Simulation summary

The vacancy-yttrium pair (V_N–Y_Al) in aluminum nitride (AlN) (charge +2, spin 1/2, about Cs symmetry, nucleus: Al with 4 N at 1.86 to 1.91 Å, 2.92 Å from the atom with the most spin, mean of 2 alike) was studied in HSE06, where its quadrupole coupling eQVzz/h of ²⁷Al equals -3.88 MHz, its field-gradient asymmetry η equals 0.63, its net spin on the atom (in its Voronoi cell) equals 0.003 electrons, its net s spin on the atom (in its PAW sphere) equals 0.001 electrons, its net p spin on the atom (in its PAW sphere) equals 0.001 electrons and its net d spin on the atom (in its PAW sphere) equals 0.001 electrons.